Calculated properties

HfO2 (Pca21), Si on Hf's site next to interstitial H, charge -1, C1 symmetry, local vibrational mode: the 4th highest of 6, a bend or wag of H across its bond to Si by DFT (r2SCAN) (remark: its lab check passed, but had no case like this) -> ω_harm 887 cm^-1, harmonic wavenumber for ²⁸Si → ³⁰Si isotopic substitution at the Si atom of the defect 882 cm^-1, harmonic vibrational frequency with ¹⁸O substituted for ¹⁶O at an O site 1.64 Å from the defect Si atom 868 cm^-1
bare RuAl(110) surface, Br atom (bonded to 2 Ru and Al of the surface; one of 2 alike) of reacted SiBr4 (split into BrSi (on Ru), 2 × Br (on Al and Ru) and Br (on Ru)), coverage 1.00 per nm² by r2SCAN ΔSCF on r2SCAN+rVV10 geometries (remark: its lab check passed, but had no case like this; other products may be lower) -> EB(Br 3d5/2) (EF = 0, calibrated to one experimental line) 69.03 eV
reaction chain-C6* → CCCC* + C2* on Si-terminated C54-TiSi2(111), chain-C6: a chain of bare carbon atoms by harmonic transition-state theory on r2SCAN+rVV10//rev-vdW-DF2 (remark: the same calculation in rev-vdW-DF2 missed its lab check on barriers; the surface itself rearranges) -> log10 k_fwd (s⁻¹) at 200 °C 3.1, log10 k_fwd (s⁻¹) at 300 °C 4.9, log10 k_fwd (s⁻¹) at 400 °C 6.2, log10(k_rev/s⁻¹) at 300 °C, per site at unit coverages 10.8
the gas-phase reaction Al(CH3CH(CH2)CH3)2(N(CH3)2) → Al(CH3CH(CH2)CH3)2 + N(CH3)2 by a collision-limit estimate on ωB97M(2)//PBE0-D3(BJ) with Lindemann falloff (remark: not checked against measurements) -> log10 of the upper limit to the rate constant in s⁻¹ at 300 °C in 100 Pa of N2 -16.9
single Mn atom on freestanding pristine monolayer 1T-PtSe2 by r2SCAN+rVV10 (remark: this method missed its lab check; may not be converged) -> −ΔE_ads at the most stable site, relative to the free atom 2.58 eV, saddle-point energy for passing through, measured from the free-atom limit -1.02 eV, lowest-energy-site energy with respect to bulk manganese 0.87 eV, energy of the penetration transition state referenced to bulk Mn 2.43 eV
bare (010) surface of NiSi (space group Pnma, b < a and b < c), surface Si atom (bonded to 4 Ni and Si, and to Cl and Mo of the adsorbate; 0.1 Å above the adsorbate-free surface's top heavy atom) beside intact adsorbed MoO2Cl2, coverage 0.89 per nm² by RPBE ΔSCF on r2SCAN+rVV10 geometries (remark: its lab check passed, but had no case like this; the thin slab distorts; the surface is metastable, as it has a lower form) -> EB(Si 2p3/2) (EF = 0, calibrated to one experimental line) 100.07 eV, EB(Si 2p3/2) − EB(substrate Si 2p3/2) 0.40 eV
Si(CH3)(OC(CF3)(CHC(CF3)(O))) adsorbed on Ir(111) by rev-vdW-DF2 (remark: this method missed its lab check) -> formation energy relative to CH4(g), SiH4(g), H2O(g), HF(g) and H2(g) 6.12 eV
α-Al2O3 (R-3c), gallium-on-aluminum substitution, charge -2, Ga relaxed off the site, no free-carrier scattering, 1e20 defects/cm³, 300 K, relaxation-time approximation by r2SCAN + T-matrix and Boltzmann transport (remark: this method missed its lab check on dopants that give free carriers; the defect's scattering is probably a little low; may not be converged in the phonon mesh) -> frequency below which phonons carry 50% of the heat 4.0 THz, phonon mean free path at 50% cumulative thermal conductivity 41 nm
surface step CHCHCHCHCHCO* + O* → CCHCHCHCHCO* + OH* on the (111) face of rhodium by rev-vdW-DF2 -> r(C···H) of the scissile bond in the transition structure 1.43 Å, H–O distance in the transition state, forming bond 1.28 Å, magnitude of the imaginary frequency at the transition state in the rigid-slab approximation 1720 cm^-1, net Bader charge on the adsorbate in the activated complex -1.29 e, ZPE(TS) − ZPE(reactant state) -0.15 eV
InGaZnO4 (amorphous, quench rate = 3 K/ps), Ga atom (neighbours O at 1.80, 1.84 and 1.91 Å; H at 1.59 Å; nearest metal Ga at 3.02 Å; 1.59 Å from the defect) at an O vacancy holding one H (charge -1; as H on metal; the missing O was bonded to 2 Ga and 2 Zn; nearest metals Zn at 1.3 Å, Zn at 1.6 Å, Ga at 2.3 Å, In at 2.8 Å and Ga at 3.2 Å) by DFT (r2SCAN) (remark: such values missed their lab check; a learned potential made the glass; it may ionize in a larger cell; metals trap two of the electrons, and in HSE06 such forms are almost never as stable as charge +1) -> C_Q(⁷¹Ga) 20.2 MHz, asymmetry parameter η of the electric field gradient tensor 0.47
Sb-doped 3C-SiC (F-43m) with 3.12% of the C sites substituted (1.5×10²¹ cm⁻³), periodic array of neutral dopants, at the undoped r2SCAN lattice, no spin-orbit coupling by DFT (r2SCAN) (remark: not checked against measurements) -> number of delocalised electrons contributed per dopant 1
Na2Li5Sn4 (R-3m), r2SCAN structure by r2SCAN with spin–orbit coupling -> G/A (ballistic) across (0001) 0.0455 ×10¹⁵ S/m², G/A (ballistic) across (10-10) 0.256 ×10¹⁵ S/m², G/A (ballistic) across (11-20) 0.257 ×10¹⁵ S/m², G/A (ballistic) across (10-11) 0.256 ×10¹⁵ S/m²
Cu(111) (clean surface), methoxo(methyl)bis(methylcyclopentadienyl)hafnium adsorbed on a full inhibitor layer of aniline (bound by aniline → C6H6N* + ½ H2; 5.4 per nm²), 1.48 nm² cell by rev-vdW-DF2//r2SCAN+rVV10 (remark: not checked against measurements) -> adsorption energy for molecular (undissociated) adsorption, negative if favourable -0.55 eV
amorphous Ta2O5 film surface with an areal OH density of 4.7/nm², (cyclopentadienyl)trimethoxohafnium adsorbed, 1.27 nm² cell by transition-state theory on optB88-vdW//r2SCAN+rVV10 (remark: not checked against measurements; includes a rearrangement of the surface; one patch of a glass that a learned potential made; the slab has a lower form) -> Arrhenius activation energy for molecular desorption (250 °C) 2.03 eV, decadic logarithm of the molecular desorption rate constant in s⁻¹ at 150 °C 0.3, decadic logarithm of the molecular desorption rate constant in s⁻¹ at 250 °C 4.9, decadic logarithm of the molecular desorption rate constant in s⁻¹ at 350 °C 8.1, decadic logarithm of the molecular desorption rate constant in s⁻¹ at 450 °C 10.3
α-cristobalite SiO2(101) with 4.9 single silanols per nm², reaction O-HfCl3* + H2O + H2O → O-HfCl2(OH)* + HCl + H2O (co-reactant's ligand exchange; following O-H* + HfCl4 → O-HfCl3* + HCl; the grafted Hf is bonded to one O and one OH of the surface), 1.63 nm² cell by r2SCAN+rVV10 (remark: the saddle may be that of another motion) -> lower bound on the imaginary frequency of the transition state 39 cm^-1
HfF4(100) + 1 HfF4 unit, reaction HfBr* + 3 F* → HfF3Br(g) at the added Hf atom (originally bonded to 6 F), 1.52 nm² cell by ωB97M-V//r2SCAN+rVV10 (remark: not checked against measurements) -> etch product desorption energy 2.09 eV
Mo(110) (clean surface), reaction Mo(NtBu)2(NMe2)2 → Mo(NtBu)(NMe2)2* + NtBu* (Mo(NtBu)2(NMe2)2 = bis(tert-butylimido)bis(dimethylamido)molybdenum) at a full inhibitor layer of pyridine (bound by pyridine → C5H4N* + ½ H2; 4.6 per nm²), 1.54 nm² cell by optB88-vdW//r2SCAN+rVV10 (remark: not checked against measurements; from a constrained structure, not a true saddle; the inhibitors move aside, over an unknown barrier) -> ETS relative to the separated reactants 7.94 eV, Ea from the adsorbed state 8.92 eV, ΔE‡ shift of the TS level by the inhibitor (inhibited − uninhibited, best site on each) 12.16 eV
gaseous BF3(NCMe), name: (acetonitrile)trifluoroboron by binary-encounter-Bethe (BEB) theory on Hartree-Fock orbitals with an ωB97M-V threshold (remark: not checked against measurements; its ionization threshold is unsure) -> σ_max (total electron-impact ionization) 9.69 Å², electron energy at the ionization cross section maximum 102 eV
Al-doped ferroelectric orthorhombic HfO2 (Pca2_1, 12.5% of cation sites) with charge-compensating vacancies on 3.12% of the O sites and the dopants successively filling adjacent cation planes perpendicular to the a axis, stress-free, Hf28Al4O62 cell, single domain, axis 1 the long one and 3 along the polarization as counted from fluorite by r2SCAN+rVV10 (remark: not checked against measurements) -> effective d33,f of a film clamped by its substrate, along c -5.93 pm/V
Si(111):H (1 H per top Si) + 2.6 HF/nm², recoil ejection of H from the surface, kick along the outward normal to the H atom, which has 1 H-Si bond to the surface and lies 1.44 Å below the highest atom, 1.15 nm² cell at 0 K, one trajectory after a recoil of 3.88 eV by r2SCAN molecular dynamics -> height gained by the hydrogen atom after 2.07 fs 0.53 Å, height gained by the hydrogen atom after 4.73 fs 1.05 Å, height gained by the hydrogen atom after 8.63 fs 1.56 Å, height gained by the hydrogen atom after 14.07 fs 2.04 Å
gas-phase dissociative electron attachment e⁻ + V(NMe2)2 → V(NMe2) + NMe2⁻ by ωB97M-V//ωB97X-D3(BJ) (remark: not checked against measurements) -> Eth (thermochemical, 0 K) 2.70 eV
reaction CHC* → CH* + C* on Si-terminated ZrSi2(021) (axes c < a < b) by harmonic transition-state theory on optB88-vdW//rev-vdW-DF2 (remark: the same calculation in rev-vdW-DF2 missed its lab check on barriers) -> log10 k_fwd (s⁻¹) at 200 °C 1.5, log10 k_fwd (s⁻¹) at 300 °C 3.5, log10 k_fwd (s⁻¹) at 400 °C 5.0, log10(k_rev/s⁻¹) at 300 °C, per site at unit coverages -2.9
beta-Si3N4 (P6_3/m), carbon interstitial defect, charge 0, spin 1, about Cs symmetry, nucleus: Si with 4 N at 1.72 to 1.74 Å, 3.3 Å from the atom with the most spin, mean of 2 alike by r2SCAN on HSE06 geometries -> Voronoi spin population of the atom 0.001 electrons
O-precovered Ru(0001) (0.25 ML, hcp sites, 2×2), Cl atom (bonded to Mo; one of 2 alike) of intact adsorbed MoCl5, coverage 0.99 per nm² by RPBE ΔSCF on r2SCAN+rVV10 geometries (remark: its lab check passed, but had no case like this; at best metastable, as a reacted form is lower) -> EB(Cl 2p3/2) (EF = 0, calibrated to one experimental line) 197.20 eV
antipolar orthorhombic (Pbca) ZrO2 where Y occupies 6.25% of the cation sites and the O sublattice has 1.56% compensating and 1.56% uncompensated vacancies, stress-free, one quasi-random Zr30Y2O62 cell by DFT-PBEsol (remark: not checked against measurements) -> calculated bandgap energy (counting any defect levels) 1.2 eV
Mo(NH2)F2* on the Mo/N-terminated β-Mo2N(001) surface by optB88-vdW//rev-vdW-DF2 (remark: the same calculation in rev-vdW-DF2 missed its lab check) -> E_f (vs. Mo(s), HF(g), NH3(g), H2(g)) -3.41 eV
polar orthorhombic ZrO2 with Ce substituting for 6.25% of the cations, (001) film at +1% biaxial strain, one quasi-random Zr30Ce2O64 cell by DFT-PBEsol (remark: not checked against measurements) -> a-axis lattice parameter 5.326 Å, cell length b 5.128 Å, unit-cell parameter c 5.065 Å
TiAl3 (I4/mmm), Pd on Al's site, the lowest of the inequivalent sites, rich limits set by the pure elements or spontaneous vacancies, ignoring other compounds by DFT (r2SCAN) (remark: not checked against measurements) -> Pd impurity formation energy in the Ti-rich limit, referenced to bulk Pd -0.70 eV, Pd impurity formation energy in the Al-rich limit, referenced to bulk Pd -0.12 eV
the gas-phase dissociative electron attachment e⁻ + GaMe2(CF3) → GaMe(CF3)⁻ + CH3 by CCSD(T)//ωB97X-D3(BJ) (remark: not checked against measurements) -> Eth (thermochemical, 0 K) 1.36 eV
β-Ga2O3:Si (C2/m, [Si] = 9.5×10²⁰ cm⁻³, on 2.5% of Ga sites), periodic array of neutral dopants, site beside 4 O, at the undoped r2SCAN lattice, no spin-orbit coupling by DFT (r2SCAN) (remark: the same calculation in HSE06 missed its lab check) -> calculated Eg(doped) − Eg(undoped), taken between host-like band edges -0.011 eV
zincblende GaAs, gallium-on-arsenic antisite, charge -1, spin 1/2, about C3v symmetry, nucleus: Ga with 4 As at 2.46 Å, 6.23 Å from the atom with the most spin, mean of 3 alike by r2SCAN on HSE06 geometries -> Voronoi spin population of the atom 0.018 electrons
NbBr4 adsorbed on the Si-terminated NbSi2(10-12) surface by rev-vdW-DF2 -> minimum bond length from adsorbed-species niobium to surface silicon 2.54 Å, shortest adsorbate-surface Nb-Nb bond length 3.10 Å, minimum bond length from adsorbed-species bromine to surface silicon 2.40 Å, minimum bond length from adsorbed-species bromine to surface niobium 2.76 Å, longest Nb-Br bond length in the adsorbate 2.95 Å